At the vdW-DF2 level, a neutral H interstitial in ZrSnS2Te2 in P-3m1 (24-atom cell, from the pure elements) (remark: doubtful: it includes the strain energy of another functional's geometry) shows a formation energy E_f of 0.7 eV. According to SOGGA, a neutral Na interstitial in NaSrVF6 in P312, #149 (pure-element reservoirs, 27-atom supercell) (remark: doubtful: it includes the strain energy of another functional's geometry) has a formation energy E_f of -0.6 eV. At the r²SCAN+SOC level, a neutral vacancy on the Bi sublattice in HfZrBi in I4mm, #107 (pure-element reservoirs, 27-atom supercell) (remark: doubtful: it includes the strain energy of another functional's geometry) shows a formation energy E_f of 3.1 eV. According to SevenNet-l3i5 (machine-learned potential), a neutral vacancy on the S sublattice (next to 2 Pt and 1 V) in VPtS4 in C2/m, #12 (pure-element reservoirs, 36-atom supercell) (remark: doubtful: it includes the strain energy of another functional's geometry) has a formation energy E_f of 0.6 eV. According to r2SCAN, a neutral vacancy on the Ti sublattice (next to 5 Nb and 5 Ti) in Ti3Nb2 in I4/mmm, #139 (25-atom simulation cell, Nb-rich chemical potentials) has a formation energy E_f of 1.6 eV. According to rVV10, a neutral vacancy on the Zn sublattice (site 1 of 5) in ordered Cd0.25Hg0.125Zn0.625S in P1, #1 (pure-element reservoirs, 32-atom supercell) (remark: doubtful: it includes the strain energy of another functional's geometry) has a formation energy E_f of 3.8 eV. At the PBEsol level, a neutral K vacancy in RbKMgH4 in I4mm (63-atom cell, from the pure elements) shows a formation energy E_f of 3.1 eV. According to PBEsol, a neutral Ba vacancy (site 2 of 2) in Ba8AgAs5 in I-4 (28-atom cell, from the pure elements) has a formation energy E_f of 2.1 eV. According to r2SCAN, a neutral P antisite on the Ga site (site 3 of 4) in Ga4Al4N7P in Cm, #8 (pure-element reservoirs, 32-atom supercell) has a formation energy E_f of 3.6 eV. According to r²SCAN+rVV10, a neutral La interstitial in La2MoO6 in P2_1/c, #14 (pure-element reservoirs, 36-atom supercell) (remark: doubtful: it includes the strain energy of another functional's geometry) has a formation energy E_f of -3.9 eV. According to r2SCAN, a neutral vacancy on the As sublattice (site 4 of 4) in ordered In0.2Ga0.8As0.8Sb0.2 in Cm, #8 (pure-element reservoirs, 30-atom supercell) has a formation energy E_f of 3.7 eV. According to HSE06, a neutral vacancy on the F sublattice in gadolinium fluorosulfide in P4/nmm, #129 (pure-element reservoirs, 24-atom supercell) (remark: doubtful: it includes the strain energy of another functional's geometry) has a formation energy E_f of 6.2 eV. At the r2SCAN level, a neutral B interstitial defect in Pd12AgSn3 in P4/mmm, #123 (pure-element reservoirs, 32-atom supercell) shows a formation energy E_f of -0.4 eV. According to LDA, a neutral Mg antisite on the Mo site in MgMo2Si2 in P4/mbm, #127 (pure-element reservoirs, 30-atom supercell) (remark: doubtful: it includes the strain energy of another functional's geometry) has a formation energy E_f of 1.8 eV. According to r²SCAN+D3(BJ), a neutral Ca interstitial in CaAg8Zn4 in C2/m, #12 (pure-element reservoirs, 26-atom supercell) (remark: doubtful: the cell, or its vacuum, may be too small for this result) has a formation energy E_f of 2.1 eV. According to r2SCAN, a neutral vacancy on the In sublattice (11-fold site) in Co2In3 in P-3m1, #164 (30-atom simulation cell, In-rich chemical potentials) (remark: doubtful: the cells may differ in a second way, such as a distortion that only some of them made, so their differences needn't come from the stated change) has a formation energy E_f of 0.8 eV. At the HSE06 level, a neutral Ag antisite on the In site in Ag4InBi in F-43m, #216 (pure-element reservoirs, 24-atom supercell) (remark: doubtful: it includes the strain energy of another functional's geometry) shows a formation energy E_f of 0.4 eV. According to SCAN, a neutral Al interstitial in In6AlSb7 in Imm2, #44 (pure-element reservoirs, 28-atom supercell) (remark: doubtful: it includes the strain energy of another functional's geometry) has a formation energy E_f of 2.0 eV. According to HSE06, a neutral Ca antisite on the Mg site in CaMg2Cu4 in I4/mmm, #139 (pure-element reservoirs, 28-atom supercell) (remark: doubtful: it includes the strain energy of another functional's geometry) has a formation energy E_f of 1.1 eV. At the LDA level, a neutral vacancy on the Sb sublattice (site 1 of 2) in In7PAs4Sb2 in R3m, #160 (pure-element reservoirs, 42-atom supercell) (remark: doubtful: it includes the strain energy of another functional's geometry) shows a formation energy E_f of 1.9 eV. At the PET-OMat-S (machine-learned potential) level, a neutral vacancy on the Sc sublattice (site 2 of 2) in ScAl2N3 in P3m1, #156 (pure-element reservoirs, 48-atom supercell) shows a formation energy E_f of 9.1 eV. According to MS-PBEl, a neutral vacancy on the Hf sublattice in Y2HfP3 in I4/mmm, #139 (pure-element reservoirs, 30-atom supercell) (remark: doubtful: it includes the strain energy of another functional's geometry) has a formation energy E_f of 3.3 eV. At the LDA level, a neutral Ni-on-Pt antisite in Ca3Pt2Ni7 in R-3m (36-atom cell, from the pure elements) (remark: doubtful: it includes the strain energy of another functional's geometry) shows a formation energy E_f of 0.8 eV. At the r2SCAN level, a neutral vacancy on the La sublattice (next to 1 Ge, 2 S and 3 Te) in La8GeTe4S3 in R-3m, #166 (pure-element reservoirs, 32-atom supercell) shows a formation energy E_f of 2.9 eV.